Computed values

At the r²SCAN level, a Ga atom (neighbours O at 1.89, 1.91, 2.05 and 2.13 Å; nearest metal Ga at 3.10 Å; 1.77 Å from the defect) with the most spin in its sphere at an O vacancy (charge +1; the missing O was bonded to 3 Ga; nearest metals Ga at 1.8 Å, Ga at 1.9 Å, Ga at 2.6 Å, Ga at 3.1 Å and Ga at 3.5 Å) in amorphous form of Ga<sub>2</sub>O<sub>3</sub> (remark: a learned potential made the glass; this form is never the stable one in HSE06) shows a local s spin magnetization inside the PAW sphere of 0.133 electrons, a l = 1 projected spin population in the atom's PAW augmentation sphere of 0.090 electrons and a spin-up minus spin-down d occupation in the atom's PAW sphere of 0.004 electrons.
At the LAK on r2SCAN geometries level, an O atom (neighbours Ga at 1.86 Å (which has 4 O), Zn at 1.89 Å (5 O), Ga at 1.92 Å (3 O), Zn at 2.41 Å (5 O); 2.72 Å from the defect) at an O vacancy (charge +1; the missing O was bonded to 2 Ga and 1 Zn; nearest metals Ga at 1.6 Å, Zn at 2.6 Å, Ga at 2.7 Å, Ga at 2.9 Å and Ga at 3.1 Å) in a-In–Ga–Zn–O with cation ratio In:Ga:Zn = 1:2:1 (remark: a learned potential made the glass; this form is never the stable one in HSE06) shows a local s spin magnetization inside the PAW sphere of 0.008 electrons and a l = 1 projected spin population in the atom's PAW augmentation sphere of 0.056 electrons.
According to HSE06 on r2SCAN geometries, an In atom (neighbours O at 2.07, 2.12, 2.13, 2.13 and 2.32 Å; nearest metal Zn at 3.10 Å; 4.06 Å from the defect) at an O vacancy (charge +1; the missing O was bonded to 2 In and 1 Ga; nearest metals In at 1.9 Å, In at 2.0 Å, Ga at 2.8 Å, In at 3.2 Å and In at 4.0 Å) in a-In–Ga–Zn–O with cation ratio In:Ga:Zn = 4:1:1 (remark: a learned potential made the glass; it may ionize in a larger cell; this form is never the stable one in HSE06) has a local s spin magnetization inside the PAW sphere of 0.004 electrons, a l = 1 projected spin population in the atom's PAW augmentation sphere of 0.002 electrons and a spin-up minus spin-down d occupation in the atom's PAW sphere of 0.001 electrons.
According to HSE06 on r2SCAN geometries, a Ga atom (neighbours O at 1.86, 1.86 and 1.88 Å; nearest metal Ga at 2.76 Å; 1.92 Å from the defect) with the most spin in its sphere at an O vacancy (charge +1; the missing O was bonded to 4 Ga; nearest metals Ga at 1.9 Å, Ga at 2.3 Å, Ga at 2.3 Å, Ga at 2.4 Å and Ga at 3.2 Å) in amorphous In-Ga-O with In:Ga = 1:2 (remark: a learned potential made the glass; this form is never the stable one in HSE06) has a local s spin magnetization inside the PAW sphere of 0.109 electrons, a l = 1 projected spin population in the atom's PAW augmentation sphere of 0.125 electrons and a spin-up minus spin-down d occupation in the atom's PAW sphere of 0.011 electrons.
According to LAK on r2SCAN geometries, an O atom (neighbours Ga at 1.85 Å (which has 4 O), Zn at 1.89 Å (3 O), Zn at 1.99 Å (4 O); 3.27 Å from the defect) at an O vacancy (charge +1; the missing O was bonded to 4 Zn; nearest metals Zn at 1.9 Å, Zn at 2.0 Å, Zn at 2.8 Å, Zn at 2.9 Å and Zn at 3.2 Å) in a-In–Ga–Zn–O with cation ratio In:Ga:Zn = 1:3:6 (remark: a learned potential made the glass; this form is never the stable one in HSE06) has a local s spin magnetization inside the PAW sphere of 0.004 electrons and a l = 1 projected spin population in the atom's PAW augmentation sphere of 0.033 electrons.
According to r²SCAN, a Zn atom (neighbours O at 1.96, 1.96, 2.04 and 2.10 Å; H at 1.73 Å; nearest metal Zn at 2.85 Å; 1.73 Å from the defect) at interstitial H (charge 0; as H on metal; nearest metals Zn at 1.7 Å, Zn at 2.1 Å, Zn at 2.8 Å, Zn at 3.0 Å and Zn at 3.1 Å) in amorphous In-Zn oxide (In:Zn = 1:3) (remark: a learned potential made the glass; the structure isn't a minimum in HSE06; this form is never the stable one in HSE06) has a local s spin magnetization inside the PAW sphere of -0.007 electrons, a l = 1 projected spin population in the atom's PAW augmentation sphere of 0.017 electrons and a spin-up minus spin-down d occupation in the atom's PAW sphere of 0.082 electrons.
At the HSE06 on r2SCAN geometries level, a Zn atom (neighbours O at 1.91, 1.95, 1.99 and 2.02 Å; nearest metal Zn at 2.91 Å; 2.35 Å from the defect) at interstitial H (charge 0; as H on metal; nearest metals Zn at 1.7 Å, In at 2.2 Å, Zn at 2.3 Å, Zn at 2.7 Å and In at 3.2 Å) in amorphous In-Zn-O with In:Zn = 1:2 (remark: a learned potential made the glass; the structure isn't a minimum in HSE06; this form is never the stable one in HSE06) shows a local s spin magnetization inside the PAW sphere of -0.002 electrons, a l = 1 projected spin population in the atom's PAW augmentation sphere of -0.003 electrons and a spin-up minus spin-down d occupation in the atom's PAW sphere of 0.009 electrons.
According to r²SCAN, a Zn atom (neighbours O at 2.00, 2.02, 2.02, 2.08 and 2.25 Å; nearest metal Zn at 2.97 Å; 2.31 Å from the defect) at interstitial H (charge 0; as H on metal; nearest metals Zn at 1.7 Å, Zn at 2.3 Å, Ga at 2.9 Å, Ga at 3.2 Å and Ga at 3.3 Å) in a-In–Ga–Zn–O with cation ratio In:Ga:Zn = 3:2:1 (remark: a learned potential made the glass; the structure isn't a minimum in HSE06; this form is never the stable one in HSE06) has a local s spin magnetization inside the PAW sphere of -0.002 electrons, a l = 1 projected spin population in the atom's PAW augmentation sphere of -0.002 electrons and a spin-up minus spin-down d occupation in the atom's PAW sphere of 0.011 electrons.
According to r²SCAN, a Zn atom (neighbours O at 1.90, 1.96, 1.98 and 2.05 Å; nearest metal Zn at 2.84 Å; 4.66 Å from the defect) at interstitial H (charge 0; as H on metal; nearest metals Zn at 1.6 Å, In at 2.2 Å, Ga at 2.5 Å, Ga at 3.1 Å and Ga at 3.2 Å) in amorphous In-Ga-Zn oxide (In:Ga:Zn = 1:3:2) (remark: a learned potential made the glass; the structure isn't a minimum in HSE06; this form is never the stable one in HSE06) has a local s spin magnetization inside the PAW sphere of -0.004 electrons, a l = 1 projected spin population in the atom's PAW augmentation sphere of -0.003 electrons and a spin-up minus spin-down d occupation in the atom's PAW sphere of 0.041 electrons.
At the HSE06 on r2SCAN geometries level, an O atom (neighbours Ga at 1.85 Å (which has 4 O), Ga at 1.90 Å (4 O), In at 2.20 Å (4 O); 2.97 Å from the defect) at an O vacancy (charge +1; the missing O was bonded to 1 In and 3 Zn; nearest metals Zn at 1.9 Å, Zn at 2.0 Å, In at 2.2 Å, Zn at 2.4 Å and Ga at 3.4 Å) in amorphous InGaZnO4 (remark: a learned potential made the glass; it may ionize in a larger cell; this form is never the stable one in HSE06) shows a local s spin magnetization inside the PAW sphere of 0.013 electrons and a l = 1 projected spin population in the atom's PAW augmentation sphere of 0.055 electrons.
At the LAK on r2SCAN geometries level, a Zn atom (neighbours O at 1.97, 1.98, 1.99 and 2.01 Å; nearest metal Ga at 2.83 Å; 5.25 Å from the defect) at an O vacancy holding one H (charge 0; as H on metal; the missing O was bonded to 4 Zn; nearest metals Zn at 1.5 Å, Zn at 2.3 Å, Zn at 2.9 Å, Zn at 3.1 Å and Zn at 3.2 Å) in a-In–Ga–Zn–O with cation ratio In:Ga:Zn = 1:1:4 (remark: a learned potential made the glass; it may ionize in a larger cell; this form is never the stable one in HSE06) shows a local s spin magnetization inside the PAW sphere of 0.006 electrons, a l = 1 projected spin population in the atom's PAW augmentation sphere of 0.003 electrons and a spin-up minus spin-down d occupation in the atom's PAW sphere of 0.000 electrons.
At the LAK on r2SCAN geometries level, an In atom (neighbours O at 2.11, 2.11, 2.14, 2.17 and 2.19 Å; nearest metal Zn at 2.88 Å; 4.65 Å from the defect) at an O vacancy (charge +1; the missing O was bonded to 2 In and 1 Ga; nearest metals In at 2.3 Å, In at 2.4 Å, Ga at 2.9 Å, In at 3.0 Å and Zn at 3.4 Å) in a-In–Ga–Zn–O with cation ratio In:Ga:Zn = 2:3:1 (remark: a learned potential made the glass; it may ionize in a larger cell; this form is never the stable one in HSE06) shows a local s spin magnetization inside the PAW sphere of 0.007 electrons, a l = 1 projected spin population in the atom's PAW augmentation sphere of -0.001 electrons and a spin-up minus spin-down d occupation in the atom's PAW sphere of 0.000 electrons.